{"formula": "Mg at the Σ13 (510)[001] symmetric tilt grain boundary in bcc Mo", "case": "substituting for Mo, 3.95 solute atoms per nm²", "xc": "LAK + Landauer transport", "remark": "the same calculation in r2SCAN missed its lab check on pure metals' clean boundaries; may not be converged", "change in specific resistance relative to the clean grain boundary [fΩ m²]": 0.429, "RA product [fΩ m²]": 1.05, "mean reflection coefficient for electrons [%]": 55.7, "Landauer conductance divided by cross-sectional area [×10¹⁵ S/m²]": 0.5289}
{"formula": "Co at the Σ3 (112)[1-10] symmetric tilt grain boundary in fcc Cu", "case": "substituting for Cu, 6.39 solute atoms per nm²", "xc": "LDA + Landauer transport", "remark": "the same calculation in r2SCAN missed its lab check on pure metals' clean boundaries; the solute hardly binds there; the solute's site lies off the boundary plane; the functionals differ widely on the added resistance; what a magnetic solute adds depends strongly on the functional; may not be converged", "change in specific resistance relative to the clean grain boundary [fΩ m²]": 0.238, "RA product [fΩ m²]": 0.339, "mean reflection coefficient for electrons [%]": 27.7, "Landauer conductance divided by cross-sectional area [×10¹⁵ S/m²]": 0.8168}
{"formula": "W replacing Al at the Σ = 3 (112)[1-10] symmetrical tilt grain boundary in Cu3Au-type Al3Sc", "case": "number of solute atoms per unit GB area = 0.61 nm⁻²", "xc": "r2SCAN + Landauer transport", "remark": "this method missed its lab check on pure metals' clean boundaries; may not be converged", "change in specific resistance relative to the clean grain boundary [fΩ m²]": -0.050, "RA product [fΩ m²]": 1.73, "mean reflection coefficient for electrons [%]": 49.3, "Landauer conductance divided by cross-sectional area [×10¹⁵ S/m²]": 0.2849}
{"formula": "Si in fcc Ir (at the Σ5 (001) twist GB)", "case": "substitutional solute on the Ir site, 1.35 atoms nm⁻²", "xc": "PBEsol+SOC + Landauer transport", "remark": "the same calculation in r2SCAN missed its lab check on pure metals' clean boundaries; may not be converged", "change in specific resistance relative to the clean grain boundary [fΩ m²]": 0.031, "RA product [fΩ m²]": 0.643, "mean reflection coefficient for electrons [%]": 55.3, "Landauer conductance divided by cross-sectional area [×10¹⁵ S/m²]": 0.8600}